DFT results

Q: What does optB88-vdW//rev-vdW-DF2 give for atomic B adsorbed on Rh(100) (remark: the same calculation in rev-vdW-DF2 missed its lab check)?
A: The formation energy with BH3(g) and H2(g) as reference states is -2.10 eV.

Q: What does DFT (r2SCAN) give for O_i point defect near the interface of a-HfO2 on a-In2O3 (depth 1.4 Å in a-In2O3 from interface 1, q = +2: 2 In and 1 O neighbours, q = -2: 4 In neighbours, EF = E_VBM(a-In2O3), referenced to gas-phase O2) (remark: one site in one model; its depth differs with its charge; not checked against measurements)?
A: The formation energy for a defect charge of +1 is 0.51 eV.

Task: estimate the optB88-vdW//rev-vdW-DF2 result for the Ti(N(CH3)2)2(HCl)N adsorbate on a TiN(100) slab with N/Ti termination (remark: the same calculation in rev-vdW-DF2 missed its lab check; some starts fell apart, so it may be short-lived).
Answer: formation energy with Ti(s), CH4(g), NH3(g), HCl(g) and H2(g) as reference species -0.15 eV

Task: estimate the optB88-vdW//rev-vdW-DF2 result for the CHCCHCHCO adsorbate on Ir(100) (remark: the same calculation in rev-vdW-DF2 missed its lab check).
Answer: formation energy taking CH4(g), H2O(g) and H2(g) as reference states 4.19 eV